First-principles data

We ran rSCAN on ordered Ge1.5Si1.5N4 (P-6) (remark: doubtful) and found that its orientationally averaged effective hole mass (harmonic average) is 5.623 m₀.

We ran vdW-DF-cx on Ca2SrP2O8 (R-3m) (+3.6% uniaxial strain along [0001]) and found that its orientationally averaged effective hole mass (harmonic average) is 2.012 m₀.

We ran LDA on Mg2Cd2ZnHgTe6 (C2) and found that its orientationally averaged effective hole mass (harmonic average) is 0.194 m₀.

We ran MS2 on ordered Ba0.5Ca0.5ZrO3 (I-42m) (remark: doubtful) and found that its orientationally averaged effective hole mass (harmonic average) is 1.356 m₀.